Within MACE-MPA-0+D3(BJ) (machine-learned potential), a neutral N interstitial (N_{i}) in Ge3N4 [I-43d, No. 220] (28-site supercell, μ_Ge at the Ge-rich limit) is found to have an E_f of 3.56 eV. A neutral vacant In site (Va_{In}) in AlGaInP3 [Imm2, No. 44] (30-atom supercell, elemental reference states) was studied in DFT-r2SCAN (remark: doubtful: it includes the strain energy of another functional's geometry), where its E_f equals 4.35 eV.